At the r2SCAN on HSE06 geometries level, Tc on Ti's site in rutile TiO2 (P42/mnm) (charge -1, spin 1, about D2h symmetry, nucleus: Ti with 6 O at 1.92 to 1.98 Å, 3.6 Å from the atom with the most spin, mean of 4 alike) (remark: not checked against measurements) shows a ⁴⁷Ti QCC of 12.0 MHz.

At the RPBE-D3//r2SCAN+rVV10 level, CO on GaAs(100)-(2×2) terminated by As-S dimers (undissociated, 0.78 molecules/nm²) (remark: not checked against measurements; a bond of the surface opens) shows a binding energy to the surface (negative if bound) of -0.17 eV.

According to LDA on r2SCAN+rVV10 geometries, Fe in place of Ti paired with a vacancy of O at the 180° domain wall on (100) in tetragonal BaTiO3 (with a and b clamped to SrTiO3, charge +1, defect at (0.5, 0.5, 0.5) and (0.5, 0, 0.5) of the non-polar parent's cell, one defect per 65 Å² of wall, wall moving held flat) (remark: not checked against measurements; sensitive to the k-mesh; may not be converged with the cell's length) has a barrier to domain-wall motion in the defect-free reference, same wall area of 0.350 eV.

At the r2SCAN level, an In atom (bonded to 5 O; 3.76 Å from the defect) at an O vacancy (charge +2; the missing O was bonded to 2 In and 1 Ga; nearest metals Ga at 2.1 Å, In at 2.2 Å, In at 2.3 Å, In at 3.2 Å and Zn at 3.3 Å) in amorphous In-Ga-Zn oxide (In:Ga:Zn = 3:1:1) (remark: not checked against measurements; a learned potential made the glass; includes a lasting rearrangement of the glass; without the cell's charged background, about 0.2 eV higher per unit of positive charge; with the core hole its sign may differ) shows a ΔEB(In 1s, initial state) with respect to the pristine-film In average of -0.28 eV and an initial-state ΔBE(In 1s) vs. the same atom without the defect of -0.06 eV.

According to HSE06 ΔSCF on r2SCAN geometries, an In atom (neighbours O at 2.10, 2.15, 2.15, 2.17, 2.36 and 2.36 Å; nearest metal Ga at 3.00 Å) in amorphous InGaZnO_x (In/Ga/Zn molar ratio 3/2/1) (pristine, quenched model 8) (remark: not checked against measurements; a learned potential made the glass) has an In 3d binding energy relative to the average for indium in the defect-free film of 0.12 eV.

At the RPBE at r2SCAN's lattice level, the Zr–N complex (Zr_Hf–N_O) in polar orthorhombic HfO2 (#29) (net charge +3, oxygen site of coordination number 3, defect symmetry C1) shows a mean N–O distance (defect N to 2 O neighbours) of 1.461 Å.

At the r2SCAN ΔSCF level, an Al atom (bonded to 4 O at 1.83 to 2.01 Å and 2 Mo at 2.80 to 3.14 Å; 2.4 Å into the amorphous Al2O3 from the electrode's outer plane) in a stack of amorphous Al2O3 between Mo(110) electrodes (remark: atoms' shifts narrowly missed their lab check; one small model of the interface; the stack has a lower, rebuilt form; the shift's zero is unsure by a few tenths of an eV; the frozen core made Al's shifts 12% off in test molecules) shows a core-level shift (CLS) of Al 2p from its mean binding energy in amorphous Al2O3 between 3 and 5.5 Å from the metal of -1.12 eV.

According to r2SCAN+rVV10, the ligand transfer F* + SiCl(CH3)3 → Cl* + SiF(CH3)3, which hands Cl to a top Zr atom (originally bonded to 5 F and 3 O) on surface-fluorinated monoclinic ZrO2(-111) (F coverage: 18.0 atoms/nm²) (1.33 nm² supercell) (remark: not checked against measurements; the starting site has a lower form; the surface is metastable, as it has a lower form) has an adsorption energy before reaction (negative if bound) of -0.61 eV, a ΔE_rxn (separated reactants → adsorbed products, before desorption) of -0.58 eV and an E_rxn for the most stable form of the surface found, isolated reactants to isolated products of 0.01 eV.